Computed values

According to DFT-PBEsol, KAlSe2 (C2/c, #15) (keeping the KFeSe2 lattice) has a mean electron mass of 0.57 electron masses.
According to r²SCAN-L, SrB2O4 (Cccm, #66) (keeping the CaB2O4 lattice) has a mean electron mass of 0.97 electron masses.
At the rVV10 level, GeF4 (C2/c, #15) shows a mean electron mass of 0.71 electron masses.
According to DFT-PBEsol, Ca6HfS8 (Fm-3m) (+3% uniaxial strain along [111], other dimensions held) has a mean electron mass of 0.54 electron masses.
At the HSE12s+SOC level, Pb4MgS2Se3 (R-3m, #166) (remark: doubtful) shows a mean electron mass of 0.27 electron masses.
According to TASK, Cu6TaVTe8 (P-4m2, #115) (remark: doubtful) has a mean electron mass of 1.32 electron masses.
According to DFT-PBEsol, PbCdS2 (P3m1) (at 1 GPa) has a mean electron mass of 0.38 electron masses.
At the GLLB-SC level, CaF2 (Fm-3m) (+3% biaxial strain in the (110) plane, other dimensions held) shows a mean electron mass of 0.62 electron masses.
At the r²SCAN+D3(BJ) level, BiSe2 (C2/m, #12) ((001) in-plane biaxial strain of +0.75%) shows a mean electron mass of 0.22 electron masses.
At the HSE06+D3(BJ) level, C18H16S2 (P2_1/c, #14) (4.5 GPa) (remark: doubtful) shows a mean electron mass of 2.42 electron masses.
At the DFT-PBEsol level, HfSnO4 (Pnc2, #30) shows a mean electron mass of 0.42 electron masses.
At the r²SCAN+D3(BJ) level, Se (C2/c) (+0.5% biaxial strain in the (001) plane) shows a mean electron mass of 0.77 electron masses.